crystal	symmetry	theory	remark	energy of mixing from Sr2HfTiO6 and Sr2ZrTiO6 in the Amm2 structure [meV/atom]
Sr$_4$HfZrTi$_2$O$_{12}$	Pmm2	r²SCAN	doubtful: the cell and its end members may not have kept one structure	0.068